DFT results

* Ti₄MoCo in No. 65: DFT-HSE06 volume 15.1 Å³ per atom
* Nb2VN3 in Cm, -1.2% uniaxial strain along [100]: optB86b-vdW density of states within about 0.4 eV of the Fermi level 0.302 states/eV per atom
* ErSH in No. 187: PBEsol+SOC density of states within about 0.2 eV of the Fermi level 1.992 states/eV per atom, largest spin moment on one atom 2.620 μB, largest orbital moment on one atom, in size 3.353 μB
* Ag₇In in No. 69: DFT-r2SCAN density of states within about 0.2 eV of the Fermi level 0.274 states/eV per atom
* CsBiCl6 in R-3m: DFT-PBEsol formation energy -0.97 eV per atom
* GeSn6C in Amm2: MS0 calculated band gap 0.00 eV
* Fr₄NaAg₃S₄ in No. 12: DFT-r2SCAN calculated smallest direct gap 2.248 eV
* Ti₅Co₄Cu in No. 123: EAM (force field) bulk modulus 126 GPa
* AlBN₂ in No. 156: DFT-r2SCAN hole mass (harmonic mean over directions) 0.783 m_e
* LaAg₄Al₃ in No. 166: DFT-r2SCAN density 6.877 g/cm³, mean distance to the nearest neighbour 2.711 Å, lattice constant a 4.464 Å, lattice constant c 27.34 Å, mean distance from the Ag site to its first shell of neighbours 2.873 Å
* Ti₄MoGeSi₂ in No. 44, biaxial ε∥ = +2.4%, (001) plane: HISS calculated band gap 0.00 eV
* SnSi5C6 in R3, -2% uniaxial strain along [0001]: DFT-PBEsol hole mass (harmonic mean over directions) 0.803 m_e, energy relative to the unstrained cell 6.813 meV/atom, uniaxial stress, positive in tension -9.747 GPa